Calculated properties

MgNbCo₂ (P4/mmm, no. 123); PBEsol; atomic volume: 13.9 Å^3/atom
ordered Mg₀.₅Hg₀.₅O (R3̄m, no. 166); HSE06; atomic volume: 13.5 Å^3/atom
Ag₂Al (I4/mmm, no. 139); HSE06; atomic volume: 16.6 Å^3/atom
delafossite PtCoO₂, +2.4% biaxial strain in the (0001) plane; vdW-DF-cx; atomic volume: 10.6 Å^3/atom